Calculated properties

According to r2SCAN+rVV10, a free-standing Hf0.5Zr0.5O2 slab (parent phase: monoclinic P21/c, orientation: (-101), cation layers: 8) (hafnium and zirconium in alternating planes, 1 × (replacement of 3 O with 2 N) on each side per 35 Å² surface cell) (remark: not checked against measurements) has a magnitude of the in-plane relative cation–anion displacement in the middle of the slab of 0.059 Å and a size of the out-of-plane polar shift between the cation and anion sublattices in the middle of the film of 0.000 Å. According to LAK + Boltzmann transport with a constant mean free path, B32 LiCd (after r2SCAN structural relaxation) (remark: the same calculation in r2SCAN missed its lab check) has an apparent carrier concentration from the magnitude of the mean Hall coefficient at 295 K of 9.20 ×10²² cm⁻³ and a carrier Hall mobility normalised to a mean free path of 1 nm at 295 K of 0.678 cm² V⁻¹ s⁻¹. At the GGA-PBEsol level, polar orthorhombic Hf0.5Zr0.5O2 (space group 29) with cation-site Cr at 12.5% and compensating O vacancies on 3.12% of the O sublattice (cell and ions relaxed to zero stress, single Hf14Zr14Cr4O62 SQS cell, single-domain state, 1 along the long axis, 3 along P measured from the fluorite phase) (remark: not checked against measurements) shows an elastic stiffness constant C11 of 308 GPa, an elastic stiffness constant C22 of 355 GPa, an elastic stiffness constant C33 of 334 GPa, an elastic stiffness constant C23 of 120 GPa, an elastic stiffness constant C13 of 97 GPa and an elastic stiffness constant C12 of 131 GPa. According to RPBE at r2SCAN's lattice, the (As_Ga–C_As) defect complex in cubic GaAs (charge -1, C3v symmetry, local vibrational mode: the highest of 2, 2-fold degenerate) (remark: the cell may be too small) has a harmonic vibrational frequency (64-site supercell, single k-point) of 529 1/cm. At the HSE06-D3(BJ)//r2SCAN+rVV10 level, an inhibitor layer of pyridine (bound by pyridine + H* → C5H6N*) on amorphous WO3 with 4.1 OH per nm² (a model of tungsten's native oxide) (1.46 nm² cell) (remark: r2SCAN+rVV10 missed its lab check on layers' densities and losses; one patch of a glass that a learned potential made; this layer may not form) shows a reaction energy per additional molecule on increasing the coverage from 0 to 0.7 nm⁻² of -1.32 eV. According to transition-state theory on rev-vdW-DF2, a single Ru adatom on diamond(111), with one H on each top C atom (remark: the same calculation in r2SCAN+rVV10 missed its lab check on barriers; it has partly or wholly broken a bond of the surface; assumes that the spin changes freely along the path; the prefactor is assumed, and may be tenfold off) has a k_hop per path along the easiest direction (T = 25 °C) of 2.7e+07 s⁻¹, a k_hop per path along the easiest direction (T = 100 °C) of 4.1e+08 s⁻¹, a k_hop per path along the easiest direction (T = 250 °C) of 9.6e+09 s⁻¹ and a k_hop per path along the easiest direction (T = 400 °C) of 5.9e+10 s⁻¹. At the B3LYP-D4/C-PCM level, the aqueous cleavage of the Ge-O bond of Ge(OH)3-OGe(OH)3 (a cluster model of GeO2) by HO2⁻ (keeping its O-O bond) (3 further explicit waters, etchant at 1 mol/L, associative path) (remark: this method missed its lab check) shows a Gibbs energy change at 25 °C on going from the structure at the foot of the ωB97M-V barrier to the one at its top of 33.1 kJ/mol. At the r2SCAN+rVV10 level, a B adatom on Mo(110) (remark: this method missed its lab check on barriers) shows a minimum activation energy for surface diffusion by hopping of 1.029 eV.